compound	case	functional	remark	shift of the vacuum level from the unmodified surface (against the potential deep in the slab) [eV]
otherwise bare In2O3(111) slab in the bixbyite structure carrying 1.7 adsorbed HCl per nm²	1.78 nm² slab cell	rev-vdW-DF2//r2SCAN+rVV10	-	-0.07
rearranged form of α-cristobalite SiO2(101) with NH2, after replacing 2.5 NH2 per nm² by Cl	1.63 nm² slab cell	RPBE//r2SCAN+rVV10	the surface is metastable, as it has a lower form	1.22
initially clean amorphous HfO2 after adsorption of 5.0 HBr/nm²	1.20 nm² slab cell	HSE06//r2SCAN+rVV10	a rebuilt layer, which a real surface needn't reach; one patch of a glass that a learned potential made	0.90
Cl-adsorbed AlN(10-10) (θ = 13.0 Cl/nm², initially adsorbate-free surface)	0.93 nm² slab cell	HSE06//r2SCAN+rVV10	a rebuilt layer, which a real surface needn't reach	2.59